Simulation summary

formula  space group  method  result
hexagonal Rb2UF6 (rubidium hexafluorouranate(IV))  P-62m  LDA+U  largest atomic spin magnetic moment 1.675 μB
orthorhombic As4N6O  Pnnm  B1WC  theoretical minimum direct energy gap 3.997 eV